Computed values

With r²SCAN, we obtain for Ba2RuN2 (space group I4/mmm) (remark: doubtful: differences from other cells or methods may come from unequal k-meshes, smearings or other settings) a shear modulus (Hill average) of 25.83 GPa, a Young's modulus (Hill average) of 67.95 GPa, an elastic constant C11 of 96.56 GPa, an elastic constant C12 of 42.53 GPa, an elastic constant C13 of 39.84 GPa and an elastic constant C33 of 115.1 GPa.
With AM05, we obtain for the calcium zinc oxide Ca3ZnO (space group Pm-3m, #221) ((110) biaxial strain, ε = -2%) a density of states within about 0.2 eV of the Fermi level of 0.677 states/eV per atom, an energy relative to the unstrained cell of 6.312 meV/atom and a mean in-plane stress, positive in tension of -2.463 GPa.
Calculations on As8GeMg4Sn3 (space group P1, #1) ([001] axis strained uniaxially by +2%) with LDA yield a mean electron effective mass of 0.05 electron masses.
Calculations on RbK4CuBi2 intermetallic (space group R-3m, #166) with r²SCAN yield a bulk modulus of 16 GPa.
With rVV10, we obtain for ZrSeTe (space group C2/m) a volume of 29.1 Å³ per atom.
With PBEsol+DMFT, we obtain for fcc Co ([001] axis strained uniaxially by -3%) a largest lasting moment of a d shell in the paramagnet of 0.657 μB, a largest instantaneous moment of a d shell of 1.589 μB and a mass enhancement of the quasiparticles of 2.092.
With GGA-PBEsol, we obtain for Ag3Ga2 intermetallic (space group P-3m1, #164) a volume of 18.3 Å³ per atom.
Calculations on the barium titanium telluride BaTiTe3 (space group P3m1, #156) with LAK yield a volume of 35.5 Å³ per atom.
Calculations on AgFO2Se (space group P21/m, #11) with r²SCAN yield a volume of 15.4 Å³ per atom.
With GGA-PBEsol, we obtain for Ba2AuAg3Pb4 intermetallic (space group P-4m2, #115) a density of states within about 0.2 eV of the Fermi level of 0.514 states/eV per atom.
Calculations on Mg8SeTe7 (space group Pmm2, #25) with mTASK (remark: doubtful) yield a mean electron effective mass of 0.36 electron masses.
With LAK, we obtain for FeCo2Ga intermetallic (space group Fm-3m, #225) (6 GPa) a density of states within about 0.2 eV of the Fermi level of 0.627 states/eV per atom, a mean Fermi velocity of 3.642 10⁵ m/s, a spin polarisation near the Fermi level of -48.89 % and a largest spin moment on one atom of 3.016 μB.
Calculations on Co5Ir intermetallic (space group P4/mmm, #123) (biaxially strained by -1.5% in the (001) plane, cell otherwise fixed) with r²SCAN yield a net magnetic moment of 1.65 μB per atom.
With r²SCAN, we obtain for AsCrSe (space group Pca21, #29) (↑↑ spin arrangement) a net magnetic moment of 1.00 μB per atom.
With MACE-MPA-0 (machine-learned potential), we obtain for the titanium carbide Ti6C (space group P-31m, #162) an elastic constant C44 of 39.60 GPa, a Poisson's ratio (Hill average) of 0.356, a longitudinal speed of sound in a polycrystal of 6.435 km/s, a transverse speed of sound in a polycrystal of 3.044 km/s and an elastic Debye temperature of 408.9 K.
With r2SCAN+D3(BJ), we obtain for Pt5S2Se4Te4 (space group P3m1, #156) a formation energy of -0.40 eV per atom.